First-principles data

Calculations on a neutral Ti-on-Y antisite in Mg6YTi (space group P4/mmm) (32-atom cell, from the pure elements) with SevenNet-l3i5 (machine-learned potential) yield an energy of formation of 0.92 eV.

With r²SCAN, we obtain for the (100) surface of tetragonal LaTaGe (space group P4/nmm) (8.1 Å thick layer) a calculated band gap of 0.00 eV.

With r²SCAN, we obtain for a nickel-for-cobalt substitution (site 1 of 4) in rhombohedral CoCu (space group R3m) (6.25% Ni-doped) an electronic density of states near the Fermi level (within about 0.4 eV) of 0.596 states/eV per atom, a spin polarisation of the electronic states near the Fermi level of -51.59 %, a net spin magnetisation per cell of 27.42 μB and a largest local magnetic moment (spin contribution) of 1.920 μB.

Calculations on the (001) surface of La2CrO6 (space group C2/c) (16.0 Å film) with optB88-vdW (remark: doubtful: it includes the strain energy of another functional's geometry) yield an E$_{surf}$ of 0.92 J m-2.

With HSE, we obtain for a silicon-for-germanium substitution (4-fold site) in tetragonal BaIrGe$_3$ (space group I4mm) (1/15 substitution) an energy of substitution of -0.02 eV.

Calculations on an osmium-for-iron substitution (next to 8 Fe) in trigonal diiron silicide (Fe$_2$Si) (space group P$\bar{3}$m1) (1/24 substitution) with HSE (remark: doubtful: it includes the strain energy of another functional's geometry) yield an energy of substitution of -1.11 eV.

Calculations on a tin-for-arsenic substitution in orthorhombic Ga$_2$AlAsSb$_2$ (space group C222) (12.5% Sn-doped) with r²SCAN yield an a of 6.013 angstrom, a lattice parameter b of 17.99 angstrom, a c lattice constant of 6.011 angstrom, an average distance from the impurity site to the 4 nearest atoms of 2.625 angstrom and a volume change per atom of 0.963 %.

With DFT-LDA, we obtain for trigonal CuGa$_4$ (space group P3$_1$21) (remark: doubtful: it includes the strain energy of another functional's geometry) an enthalpy of formation of -0.02 eV atom⁻¹.

With PBEsol+D3, we obtain for a germanium-for-phosphorus substitution in trigonal GaAlPAs (space group P3m1) (1/9 substitution) (remark: doubtful) a net spin magnetisation per cell of 0.000 μB and a largest local magnetic moment (spin contribution) of 0.000 μB.

Calculations on a neutral fluorine monovacancy (next to 1 Ni) in a sheet of NiBi$_2$F$_8$ (cell size N$_{atoms}$ = 33) with LDA+U (remark: doubtful) yield a CBM depth below vacuum of 4.99 eV.

Calculations on Ga$_6$InAlTe$_6$Se$_2$ (space group Cm) with OFR2 (remark: doubtful: it includes the strain energy of another functional's geometry) yield a mixing energy relative to InGa$_3$Te$_3$Se and AlGa$_3$Te$_3$Se in the P3m1 structure of -5.177 meV atom⁻¹.

Calculations on a lutetium-for-scandium substitution in tetragonal Sc$_2$MoSi$_2$ (space group P4/mbm) (1/12 substitution) with HSE yield an electronic density of states near the Fermi level (within about 0.4 eV) of 0.420 states/eV per atom.

With r²SCAN, we obtain for Ta substituting for Ca in CaPd2Sb (space group Pnma) (1 in 8) an energy of substitution of 3.13 eV.

With GGA-PBEsol, we obtain for a molybdenum-for-gold substitution in B11 TiAu (space group P4/nmm) (1/16 substitution) an energy of substitution of 1.97 eV.

With r²SCAN, we obtain for a neutral native magnesium interstitial in tetragonal RbMgH$_2$F (space group P4/mmm) (40-atom supercell, elemental reference states) an energy of formation of 5.36 eV.

With GGA-PBEsol, we obtain for monoclinic Y$_4$Lu$_4$C$_3$N (space group C2/m) an electronic density of states near the Fermi level (within about 0.4 eV) of 0.733 states/eV per atom and a mixing energy relative to Y$_8$C$_3$N and Lu$_8$C$_3$N in the R$\bar{3}$m structure of 2.435 meV atom⁻¹.